Calculated properties

[DFT-HSE06] cubic diamond (carbon), S_C–S_C pair, charge -1, spin 1/2, about Cs symmetry, nucleus: C with 4 C at 1.48 to 1.56 Å, 2.43 Å from the atom with the most spin, mean of 2 alike: ¹³C isotropic hyperfine parameter a_iso = 33.1 MHz, dipolar part of the ¹³C hyperfine interaction, (A∥ − A_iso)/2 = 1.75 MHz, spin density integrated over the atom's Voronoi cell = 0.014 electrons, s-orbital spin population in the atom's PAW sphere = 0.004 electrons, integrated p spin density inside the atomic PAW sphere = 0.003 electrons
[DFT-HSE06] 3C-silicon carbide, N_C–V_Si pair, 3C polytype, charge -1, spin 1, about C3v symmetry, nucleus: C with 3 Si at 1.82 to 1.83 Å, with the most spin, mean of 3 alike: ¹³C isotropic hyperfine parameter a_iso = 67.7 MHz, dipolar part of the ¹³C hyperfine interaction, (A∥ − A_iso)/2 = 23.3 MHz, spin density integrated over the atom's Voronoi cell = 0.536 electrons, s-orbital spin population in the atom's PAW sphere = 0.028 electrons, integrated p spin density inside the atomic PAW sphere = 0.269 electrons